Calculated properties

r2SCAN+rVV10 predicts that adsorbed Ta cluster of size n = 3 on an isolated MoS2 monolayer with a 1/16 fraction of S vacancies in its top S plane (lowest-energy geometry found, no chemical reaction with the support) (remark: this method missed its lab check; each separated part has a vacancy of its own; rests on an intact structure that is metastable against reacting with the surface; the flat form isn't level) has an energy released per atom when isolated adatoms aggregate into the cluster (positive if exothermic) of -0.48 eV and a single-atom removal energy, referenced to an isolated adatom on the surface of -0.42 eV.
r2SCAN+rVV10 gives a 5-atom Ir cluster on β-Si3N4(10-10) with 4.5 NH2 and 4.5 NH per nm² (lowest form found, unreacted with the surface) (remark: this method missed its lab check; an atom lies within the surface; may include a change of the surface itself; rests on an intact structure that is metastable against reacting with the surface) an energy released per atom when isolated adatoms aggregate into the cluster (positive if exothermic) of 2.17 eV and a single-atom removal energy, referenced to an isolated adatom on the surface of 3.01 eV.
rev-vdW-DF2 predicts that a 5-atom nickel nucleus on the graphene surface (lowest-energy geometry found, no chemical reaction with the support) (remark: the same calculation in r2SCAN+rVV10 missed its lab check) has an energy released per atom when isolated adatoms aggregate into the cluster (positive if exothermic) of 1.20 eV, a single-atom removal energy, referenced to an isolated adatom on the surface of 1.45 eV, a formation energy per atom relative to the bulk metal of 2.12 eV and an E_frag (3 + 2 atoms, fragments adsorbed) of 2.45 eV.
r2SCAN+rVV10 gives adsorbed Pt cluster of size n = 2 on Si(111) whose top Si atoms each carry one H (putative global minimum, including any reaction with the surface) (remark: this method missed its lab check; it reacts with the surface, and a lower structure may well be missing) an energy released per atom when isolated adatoms aggregate into the cluster (positive if exothermic) of 0.30 eV, a formation energy per atom relative to the bulk metal of 1.17 eV and an E_bind per atom, free-atom reference (positive = stable) of 4.94 eV.
r2SCAN+rVV10 predicts that 3-atom Co nanocluster on adsorbate-free beta-Mo2N(001) (lowest-energy geometry found, no chemical reaction with the support) (remark: this method missed its lab check; rests on an intact structure that is metastable against reacting with the surface; the slab's magnetism may be an artefact; its magnetic state differs between methods) has an energy released per atom when isolated adatoms aggregate into the cluster (positive if exothermic) of 0.23 eV, a single-atom removal energy, referenced to an isolated adatom on the surface of 0.73 eV and an E_bind per atom, free-atom reference (positive = stable) of 3.99 eV.
r2SCAN+rVV10 predicts that a 6-atom Au cluster on bare cubic TaN(100), distorted (lowest form found, unreacted with the surface) (remark: this method missed its lab check; the thin slab's layers came apart, and that gain counts as binding; the slab's magnetism may be an artefact; a soft, vacancy-free slab, unlike the real crystal) has an energy released per atom when isolated adatoms aggregate into the cluster (positive if exothermic) of 0.36 eV, a formation energy per atom relative to the bulk metal of 0.19 eV, an E_bind per atom, free-atom reference (positive = stable) of 3.63 eV and an E_frag (3 + 3 atoms, fragments adsorbed) of 1.07 eV.
RPBE predicts that iridium cluster (n = 5) on a bare IrO2(110) substrate (lowest-energy geometry found, no chemical reaction with the support) (remark: the same calculation in r2SCAN+rVV10 missed its lab check; may include a change of the surface itself; the thin slab distorts) has an energy released per atom when isolated adatoms aggregate into the cluster (positive if exothermic) of 1.71 eV and a single-atom removal energy, referenced to an isolated adatom on the surface of 2.63 eV.
r2SCAN+rVV10 predicts that gold cluster (n = 2) on a bare ZrN(100) substrate (lowest-energy geometry found, no chemical reaction with the support) (remark: this method missed its lab check) has an energy released per atom when isolated adatoms aggregate into the cluster (positive if exothermic) of 0.05 eV, a single-atom removal energy, referenced to an isolated adatom on the surface of 0.09 eV, a formation energy per atom relative to the bulk metal of 0.26 eV and an E_bind per atom, free-atom reference (positive = stable) of 3.56 eV.
RPBE predicts that a 2-atom In cluster on Ru(0001) (lowest form found, unreacted with the surface) (remark: the same calculation in r2SCAN+rVV10 missed its lab check) has an energy released per atom when isolated adatoms aggregate into the cluster (positive if exothermic) of 0.01 eV, a single-atom removal energy, referenced to an isolated adatom on the surface of 0.02 eV and an E_bind per atom, free-atom reference (positive = stable) of 2.71 eV.
GGA-PBEsol gives a 4-atom Ir cluster on α-cristobalite SiO2(101) with 4.9 Si-CH3 per nm² (lowest form found, unreacted with the surface) (remark: the same calculation in r2SCAN+rVV10 missed its lab check; rests on an intact structure that is metastable against reacting with the surface; a cluster reacted with the surface in this method) an energy released per atom when isolated adatoms aggregate into the cluster (positive if exothermic) of 3.98 eV, a formation energy per atom relative to the bulk metal of 3.85 eV, an E_bind per atom, free-atom reference (positive = stable) of 4.52 eV and an E_frag (2 + 2 atoms, fragments adsorbed) of 5.45 eV.
rev-vdW-DF2 predicts that a 4-atom molybdenum nucleus on the surface of monolayer WS2 (lowest-energy geometry found, no chemical reaction with the support) (remark: the same calculation in r2SCAN+rVV10 missed its lab check) has an energy released per atom when isolated adatoms aggregate into the cluster (positive if exothermic) of 2.68 eV, a single-atom removal energy, referenced to an isolated adatom on the surface of 3.96 eV, a formation energy per atom relative to the bulk metal of 3.07 eV, an E_bind per atom, free-atom reference (positive = stable) of 3.69 eV and an E_frag (2 + 2 atoms, fragments adsorbed) of 3.35 eV.
GGA-PBEsol gives Al(111)-supported Au6 cluster (lowest-energy geometry found, no chemical reaction with the support) (remark: the same calculation in r2SCAN+rVV10 missed its lab check; a larger cell may hold a lower, longer shape) an energy released per atom when isolated adatoms aggregate into the cluster (positive if exothermic) of 0.18 eV, a single-atom removal energy, referenced to an isolated adatom on the surface of 0.25 eV, a formation energy per atom relative to the bulk metal of -0.22 eV, an E_bind per atom, free-atom reference (positive = stable) of 3.95 eV, an E_frag (4 + 2 atoms, fragments adsorbed) of 0.30 eV and an E_frag (3 + 3 atoms, fragments adsorbed) of 0.26 eV.
RPBE gives Ti(0001)-supported Bi5 cluster (lowest-energy geometry found, no chemical reaction with the support) (remark: the same calculation in r2SCAN+rVV10 missed its lab check; the slab's magnetism may be an artefact) an energy released per atom when isolated adatoms aggregate into the cluster (positive if exothermic) of -0.02 eV, a single-atom removal energy, referenced to an isolated adatom on the surface of -0.11 eV, an E_bind per atom, free-atom reference (positive = stable) of 3.58 eV and an E_frag (3 + 2 atoms, fragments adsorbed) of -0.25 eV.
rev-vdW-DF2 gives a 5-atom aluminum nucleus on the surface of monolayer WSe2 (lowest-energy geometry found, no chemical reaction with the support) (remark: the same calculation in r2SCAN+rVV10 missed its lab check) an energy released per atom when isolated adatoms aggregate into the cluster (positive if exothermic) of 0.91 eV, a single-atom removal energy, referenced to an isolated adatom on the surface of 1.12 eV, a formation energy per atom relative to the bulk metal of 1.37 eV, an E_bind per atom, free-atom reference (positive = stable) of 1.98 eV and an E_frag (3 + 2 atoms, fragments adsorbed) of 2.29 eV.
GGA-PBEsol predicts that Al_3/W2N(001), tetragonal β-Mo2N prototype, unterminated (lowest-energy geometry found, no chemical reaction with the support) (remark: the same calculation in r2SCAN+rVV10 missed its lab check; the surface is metastable, as it has a lower form) has an energy released per atom when isolated adatoms aggregate into the cluster (positive if exothermic) of 0.03 eV, a single-atom removal energy, referenced to an isolated adatom on the surface of 0.33 eV, a formation energy per atom relative to the bulk metal of -0.72 eV and an E_bind per atom, free-atom reference (positive = stable) of 4.53 eV.
rev-vdW-DF2 predicts that copper cluster (n = 2) on a bare GaAs(110) substrate (lowest-energy geometry found, no chemical reaction with the support) (remark: the same calculation in r2SCAN+rVV10 missed its lab check; an atom lies within the surface; a cluster reacted with the surface in this method) has an energy released per atom when isolated adatoms aggregate into the cluster (positive if exothermic) of 0.57 eV, a single-atom removal energy, referenced to an isolated adatom on the surface of 1.14 eV, a formation energy per atom relative to the bulk metal of 0.94 eV and an E_bind per atom, free-atom reference (positive = stable) of 2.66 eV.
RPBE gives Ta(110)-supported In3 cluster (lowest-energy geometry found, no chemical reaction with the support) (remark: the same calculation in r2SCAN+rVV10 missed its lab check) an energy released per atom when isolated adatoms aggregate into the cluster (positive if exothermic) of 0.12 eV, a single-atom removal energy, referenced to an isolated adatom on the surface of 0.24 eV and an E_bind per atom, free-atom reference (positive = stable) of 2.53 eV.
GGA-PBEsol predicts that W(110)-supported Sb5 cluster (lowest-energy geometry found, no chemical reaction with the support) (remark: the same calculation in r2SCAN+rVV10 missed its lab check) has an energy released per atom when isolated adatoms aggregate into the cluster (positive if exothermic) of -0.14 eV, an E_bind per atom, free-atom reference (positive = stable) of 4.92 eV and an E_frag (3 + 2 atoms, fragments adsorbed) of -0.10 eV.
GGA-PBEsol predicts that a 5-atom molybdenum nucleus on the surface of monolayer MoTe2 (lowest-energy geometry found, no chemical reaction with the support) (remark: the same calculation in r2SCAN+rVV10 missed its lab check; an atom lies within the surface; includes the cost of raising sunken adatoms to the surface) has an energy released per atom when isolated adatoms aggregate into the cluster (positive if exothermic) of 0.12 eV and a single-atom removal energy, referenced to an isolated adatom on the surface of 1.21 eV.
RPBE gives a 5-atom Ru cluster on bare Ti-terminated TiN(111) (lowest-energy geometry found, no chemical reaction with the support) (remark: the same calculation in r2SCAN+rVV10 missed its lab check; a much lower form may have been missed; a larger cell may hold a lower, longer shape; the program warned about an electronic state; the slab's magnetism may be an artefact) an energy released per atom when isolated adatoms aggregate into the cluster (positive if exothermic) of -0.12 eV and a single-atom removal energy, referenced to an isolated adatom on the surface of -0.43 eV.
rev-vdW-DF2 gives Pd_3 cluster on an h-BN monolayer (lowest-energy geometry found, no chemical reaction with the support) (remark: the same calculation in r2SCAN+rVV10 missed its lab check) an energy released per atom when isolated adatoms aggregate into the cluster (positive if exothermic) of 0.57 eV, a formation energy per atom relative to the bulk metal of 2.33 eV and an E_bind per atom, free-atom reference (positive = stable) of 1.69 eV.
RPBE predicts that a 2-atom Al cluster on Cu(100) (lowest form found, unreacted with the surface) (remark: the same calculation in r2SCAN+rVV10 missed its lab check) has an energy released per atom when isolated adatoms aggregate into the cluster (positive if exothermic) of 0.07 eV, a single-atom removal energy, referenced to an isolated adatom on the surface of 0.15 eV, a formation energy per atom relative to the bulk metal of 0.05 eV and an E_bind per atom, free-atom reference (positive = stable) of 3.11 eV.
RPBE predicts that Pt(111)-supported Ag2 cluster (lowest-energy geometry found, no chemical reaction with the support) (remark: the same calculation in r2SCAN+rVV10 missed its lab check) has an energy released per atom when isolated adatoms aggregate into the cluster (positive if exothermic) of -0.01 eV, a single-atom removal energy, referenced to an isolated adatom on the surface of -0.03 eV, a formation energy per atom relative to the bulk metal of -0.08 eV and an E_bind per atom, free-atom reference (positive = stable) of 2.10 eV.
RPBE gives W_3 on bare CoSi2(111) terminated by a Si-Co-Si trilayer (lowest-energy geometry found, no chemical reaction with the support) (remark: the same calculation in r2SCAN+rVV10 missed its lab check; rests on an intact structure that is metastable against reacting with the surface) an energy released per atom when isolated adatoms aggregate into the cluster (positive if exothermic) of -0.73 eV, a formation energy per atom relative to the bulk metal of 1.52 eV and an E_bind per atom, free-atom reference (positive = stable) of 6.14 eV.
rev-vdW-DF2 gives gold cluster (n = 2) on a bare MgO(100) substrate (lowest-energy geometry found, no chemical reaction with the support) (remark: the same calculation in r2SCAN+rVV10 missed its lab check) an energy released per atom when isolated adatoms aggregate into the cluster (positive if exothermic) of 0.95 eV, a single-atom removal energy, referenced to an isolated adatom on the surface of 1.90 eV, a formation energy per atom relative to the bulk metal of 1.34 eV and an E_bind per atom, free-atom reference (positive = stable) of 2.03 eV.
r2SCAN+rVV10 predicts that a 5-atom Cu cluster on Si0.5Ge0.5(100)-(2×1), with one H on each dimer atom (lowest form found, unreacted with the surface) (remark: this method missed its lab check; an atom lies within the surface; includes the cost of raising sunken adatoms to the surface; rests on an intact structure that is metastable against reacting with the surface) has an energy released per atom when isolated adatoms aggregate into the cluster (positive if exothermic) of 0.68 eV and a single-atom removal energy, referenced to an isolated adatom on the surface of 1.01 eV.
RPBE gives copper cluster (n = 5) on a bare RuO2(110) substrate (lowest-energy geometry found, no chemical reaction with the support) (remark: the same calculation in r2SCAN+rVV10 missed its lab check; the slab's magnetism may be an artefact) an energy released per atom when isolated adatoms aggregate into the cluster (positive if exothermic) of 0.79 eV, a single-atom removal energy, referenced to an isolated adatom on the surface of 1.09 eV, a formation energy per atom relative to the bulk metal of 0.54 eV, an E_bind per atom, free-atom reference (positive = stable) of 2.50 eV and an E_frag (3 + 2 atoms, fragments adsorbed) of 0.80 eV.
r2SCAN+rVV10 gives a 2-atom Ir cluster on bare hexagonal La2O3(0001) (putative global minimum, including any reaction with the surface) (remark: this method missed its lab check; may include a change of the surface itself; it reacts with the surface, and a lower structure may well be missing) an energy released per atom when isolated adatoms aggregate into the cluster (positive if exothermic) of 1.07 eV, a formation energy per atom relative to the bulk metal of 3.42 eV and an E_bind per atom, free-atom reference (positive = stable) of 4.15 eV.
r2SCAN+rVV10 predicts that a 4-atom Ti cluster on bare W-terminated WC(0001) (lowest-energy geometry found, no chemical reaction with the support) (remark: this method missed its lab check) has an energy released per atom when isolated adatoms aggregate into the cluster (positive if exothermic) of 0.06 eV, a single-atom removal energy, referenced to an isolated adatom on the surface of 0.06 eV, a formation energy per atom relative to the bulk metal of 0.12 eV, an E_bind per atom, free-atom reference (positive = stable) of 4.75 eV and an E_frag (2 + 2 atoms, fragments adsorbed) of 0.28 eV.
r2SCAN+rVV10 gives a 3-atom Ni nanocluster on a single-layer 1T-HfS2 nanosheet (lowest-energy geometry found, no chemical reaction with the support) (remark: this method missed its lab check) an energy released per atom when isolated adatoms aggregate into the cluster (positive if exothermic) of -0.33 eV, a single-atom removal energy, referenced to an isolated adatom on the surface of -0.16 eV, a formation energy per atom relative to the bulk metal of 0.95 eV and an E_bind per atom, free-atom reference (positive = stable) of 3.90 eV.
r2SCAN+rVV10 predicts that Ir_5/hydroxylated α-Al2O3(0001) with 15.3 μ-OH per nm² (lowest-energy geometry found, no chemical reaction with the support) (remark: this method missed its lab check) has an energy released per atom when isolated adatoms aggregate into the cluster (positive if exothermic) of 2.79 eV, a single-atom removal energy, referenced to an isolated adatom on the surface of 3.31 eV, a formation energy per atom relative to the bulk metal of 3.39 eV, an E_bind per atom, free-atom reference (positive = stable) of 4.19 eV and an E_frag (3 + 2 atoms, fragments adsorbed) of 3.99 eV.
GGA-PBEsol gives silver cluster (n = 6) on a bare InP(110) substrate (lowest-energy geometry found, no chemical reaction with the support) (remark: the same calculation in r2SCAN+rVV10 missed its lab check; a larger cell may hold a lower, longer shape) an energy released per atom when isolated adatoms aggregate into the cluster (positive if exothermic) of 0.49 eV, a formation energy per atom relative to the bulk metal of 0.64 eV, an E_bind per atom, free-atom reference (positive = stable) of 2.44 eV, an E_frag (4 + 2 atoms, fragments adsorbed) of -0.33 eV and an E_frag (3 + 3 atoms, fragments adsorbed) of 0.37 eV.